Computed values

PBEsol gives Mo5Cr in C2/m, no. 12 (uniaxially strained by +0.5% along [010]) an average volume per atom of 15 Å³ per atom.
SevenNet-l3i5 (machine-learned potential) predicts that VZnCd2Al3 in C2/m has an average volume per atom of 18 Å³ per atom.
rev-vdW-DF2 gives NiPS3 in C2/m, no. 12 (uniaxially strained by +3% along [100]) an average volume per atom of 18 Å³ per atom.
PBEsol predicts that Pt5Ag in P4/mmm, no. 123 (under biaxial strain of -0.8% in the (100) plane) has an average volume per atom of 15 Å³ per atom.
PET-MAD-S 1.6 (machine-learned potential) predicts that CdHgZn2S4 in I-42m, no. 121 (uniaxially strained by +2% along [001]) has an average volume per atom of 23 Å³ per atom.
PET-OMat-S (machine-learned potential) gives ZrFeCo4 in F-43m, no. 216 an average volume per atom of 13 Å³ per atom.
PBEsol predicts that UFeGa in P-62m has an average volume per atom of 16 Å³ per atom.
HSE06+D3 predicts that SnSSe in Pmn21, no. 31 has an average volume per atom of 25 Å³ per atom.